Computed values

Within LDA (VWN), HgPb2Sn [Cm] is found to have an electronic DOS g(E_F) of 0.495 states/eV per atom and an avg. Fermi velocity v_F of 10.31 10⁵ m/s. Within DFT-LDA, Mn2FeCo [P4/mmm] is found to have an electronic DOS g(E_F) of 1.148 states/eV per atom, an avg. Fermi velocity v_F of 1.978 10⁵ m/s, a spin polarization ratio near the Fermi energy of 72.58 % and a largest on-site spin moment of 2.030 μ_B.